DFT results

| crystal | space group | method | γ_surf [J m⁻²] |
|---|---|---|---|
| MgGa2SnN4(110) surface | I-42m, no. 121 | r²SCAN | 1.87 |